Calculated properties

compound  symmetry  case  functional  remark  result
monoclinic Sb1 Sc1 Se2 Te1  No. 8  -  mBEEF  -  reciprocal of the direction-averaged inverse hole effective mass 0.286 m_e
monoclinic ordered CsPbI₀.₅Br₂.₅  No. 8  -  rSCAN  doubtful  reciprocal of the direction-averaged inverse hole effective mass 0.754 m_e
monoclinic ordered Cd₀.₈Zn₀.₂S₀.₆Se₀.₄  No. 8  -  r²SCAN  -  reciprocal of the direction-averaged inverse hole effective mass 0.333 m_e
monoclinic ordered Sr₀.₅Ca₁.₅Si₀.₅Ge₀.₅  No. 6  -  r²SCAN  -  reciprocal of the direction-averaged inverse hole effective mass 0.468 m_e; mixing enthalpy with respect to Pmc21 SrCa₃Ge₂ and Pmc21 SrCa₃Si₂ -0.013 meV per atom
trigonal Mg1 P2 Zn2  No. 164  -  r²SCAN  -  reciprocal of the direction-averaged inverse hole effective mass 0.316 m_e
tetragonal Cd1 Ge1 S4 Tl2  No. 121  -  MGGAC  -  reciprocal of the direction-averaged inverse hole effective mass 0.814 m_e
PbSbO2I  Cmcm  -  GGA-PBEsol  doubtful  reciprocal of the direction-averaged inverse hole effective mass 0.876 m_e
monoclinic Bi1 Br1 S1  No. 11  -  rVV10  -  reciprocal of the direction-averaged inverse hole effective mass 1.795 m_e
triclinic Pd1 S6 Zr2  No. 2  -  MS1  -  reciprocal of the direction-averaged inverse hole effective mass 0.701 m_e
monoclinic Ge3 O8 Zr1  No. 3  -  SCAN  doubtful  reciprocal of the direction-averaged inverse hole effective mass 2.266 m_e
β-CuI  No. 164  nanosheet, number of layers: 2  SCAN  -  reciprocal of the direction-averaged inverse hole effective mass 0.571 m_e
MgB2S4  I4/m  -  OFR2  -  reciprocal of the direction-averaged inverse hole effective mass 0.695 m_e